Calculated properties

We ran B3LYP-D4/C-PCM on the cleavage of the Ti–O bond by aqueous OH⁻ in the Ti(OH)<sub>3</sub>-OTi(OH)<sub>3</sub> cluster model of TiO<sub>2</sub> (hydrolytic pathway, 1 M etchant, 4 added explicit waters) (remark: this method missed its lab check; the metal has fewer neighbors than in many solids, so may react far more easily than its film; the metal may hold too few waters; ωB97M-V's barriers on metals are below measured ones; forms with a further bridge, which can be much lower, were left out) and found that its Gibbs energy rise at 25 °C (between the two points that set ωB97M-V's barrier) is 42.2 kJ/mol.
When the reaction of H<sub>2</sub>O<sub>2</sub> with Hf(OH)F<sub>2</sub>–OHf(OH)<sub>3</sub> (model compound for HfO<sub>2</sub>) in water that cleaves the Hf–O linkage but not the reagent's O–O bond (plus 3 explicit H2O, etchant conc. 1 M, route beginning with attachment of the incoming group to the metal) is calculated with B3LYP-D4/C-PCM (remark: this method missed its lab check; the metal has fewer neighbors than in many solids, so may react far more easily than its film; the metal may hold too few waters; ωB97M-V's barriers on metals are below measured ones; forms with a further bridge, which can be much lower, were left out), the Gibbs energy rise at 25 °C (between the two points that set ωB97M-V's barrier) is 58.7 kJ/mol.
When the scission of the Si-N bond of SiF<sub>3</sub>-N(SiH<sub>3</sub>)<sub>2</sub> (a Si3N4 model cluster) by NH<sub>2</sub>O⁻ in aqueous solution (associative attack at 1 molar etchant, with 3 more water molecules included explicitly) is calculated with B3LYP-D4/C-PCM (remark: this method missed its lab check; ωB97M-V's Si-N barriers are far below those from measured etch rates), the Gibbs energy rise at 25 °C (between the two points that set ωB97M-V's barrier) is 49.9 kJ/mol.
We ran B3LYP-D4/C-PCM on the aqueous cleavage of the Si-Si bond of Si(SiH3)(OH)2-SiH3 (a cluster model of silicon) by HF (2 further explicit waters, etchant at 1 mol/L, associative path) (remark: this method missed its lab check) and found that its Gibbs energy rise at 25 °C (between the two points that set ωB97M-V's barrier) is 99.3 kJ/mol.
We ran B3LYP-D4/C-PCM on Si–H bond scission by HF(aq) in the Si(SiH<sub>3</sub>)<sub>3</sub>–H cluster model of Si (etchant at 1 mol/L, no additional explicit waters, direct adduct-free path) (remark: this method missed its lab check) and found that its Gibbs energy rise at 25 °C (between the two points that set ωB97M-V's barrier) is 175.1 kJ/mol.
When the reaction in water in which the ClO⁻ anion oxidizes the Ge–H bond of the Ge cluster model Ge(GeH<sub>3</sub>)<sub>3</sub>-H (one-step oxidation, [etchant] = 1 M, 3 extra explicit H2O) is calculated with B3LYP-D4/C-PCM (remark: this method missed its lab check; B3LYP-D4 and ωB97M-V disagree, so the saddle may be misplaced; only the oxidant's O transfer was searched, and its Cl transfer may be much faster; ωB97M-V's barriers for Ge and SiGe are far above those from measured etch rates), the Gibbs energy rise at 25 °C (between the two points that set ωB97M-V's barrier) is 72.8 kJ/mol.
When the cleavage of the Si–O bond by aqueous HF<sub>2</sub>⁻ in the Si(OH)<sub>2</sub>F-OSi(OH)<sub>3</sub> cluster model of SiO<sub>2</sub> (1 explicit waters beyond the reactants, c(etchant) = 1 mol/L, associative) is calculated with B3LYP-D4/C-PCM (remark: this method missed its lab check; with so few waters the barrier may be far off), the Gibbs energy rise at 25 °C (between the two points that set ωB97M-V's barrier) is 58.1 kJ/mol.
When Si–Si bond scission in SiH<sub>2</sub>F-SiH<sub>3</sub> (Si cluster model) by aqueous F⁻ in the presence of NH<sub>4</sub>⁺ (explicit solvation by 3 extra waters, 1 molar etchant in preassociated form, associative channel) is calculated with B3LYP-D4/C-PCM (remark: this method missed its lab check), the Gibbs energy rise at 25 °C (between the two points that set ωB97M-V's barrier) is 78.2 kJ/mol.
When aqueous Zr-O scission with F⁻ as the etching species (Zr(OH)F<sub>2</sub>-OZr(OH)<sub>3</sub> cluster for ZrO<sub>2</sub>) (plus 3 explicit H2O, etchant conc. 1 M, route beginning with attachment of the incoming group to the metal) is calculated with B3LYP-D4/C-PCM (remark: this method missed its lab check; the metal has fewer neighbors than in many solids, so may react far more easily than its film; the metal may hold too few waters; ωB97M-V's barriers on metals are below measured ones; forms with a further bridge, which can be much lower, were left out), the Gibbs energy rise at 25 °C (between the two points that set ωB97M-V's barrier) is 66.3 kJ/mol.
When Si–O scission by 2 HF(aq) in the Si(OSiH<sub>3</sub>)(OH)F-OSiH<sub>3</sub> cluster representing SiO<sub>2</sub> (explicit solvation by 3 extra waters, 1 molar etchant in preassociated form, associative channel) is calculated with B3LYP-D4/C-PCM (remark: this method missed its lab check), the Gibbs energy rise at 25 °C (between the two points that set ωB97M-V's barrier) is 55.9 kJ/mol.
When the aqueous oxidation of the Si-Sb bond of SiH2(OH)-SbH2 (a cluster model of antimony-doped silicon) by HO2⁻ (3 further explicit waters, etchant at 1 mol/L, multistep oxidation) is calculated with B3LYP-D4/C-PCM (remark: this method missed its lab check), the Gibbs energy rise at 25 °C (between the two points that set ωB97M-V's barrier) is 37.0 kJ/mol.
When the aqueous cleavage of the Si-O bond of Si(CH2CH2CF3)(CH3)2-OSiH3 (a cluster model of a silylated oxide or low-k film) by OH⁻ (3 further explicit waters, etchant at 1 mol/L, associative path) is calculated with B3LYP-D4/C-PCM (remark: this method missed its lab check), the Gibbs energy rise at 25 °C (between the two points that set ωB97M-V's barrier) is 82.6 kJ/mol.
When the Si–N bond-breaking reaction of Si(NH<sub>2</sub>)<sub>2</sub>(OH)-NH<sub>2</sub> (a cluster representing silicon nitride) with HF and HCl in water (explicit solvation by 3 extra waters, 1 molar etchant in preassociated form, associative channel) is calculated with B3LYP-D4/C-PCM (remark: this method missed its lab check; ωB97M-V's Si-N barriers are far below those from measured etch rates), the Gibbs energy rise at 25 °C (between the two points that set ωB97M-V's barrier) is 33.4 kJ/mol.
We ran B3LYP-D4/C-PCM on aqueous Si-O scission with F⁻ as the etching species (SiF<sub>3</sub>-OSi(OH)<sub>3</sub> cluster for SiO<sub>2</sub>) (1 explicit waters beyond the reactants, c(etchant) = 1 mol/L, associative) (remark: this method missed its lab check; with so few waters the barrier may be far off) and found that its Gibbs energy rise at 25 °C (between the two points that set ωB97M-V's barrier) is 85.4 kJ/mol.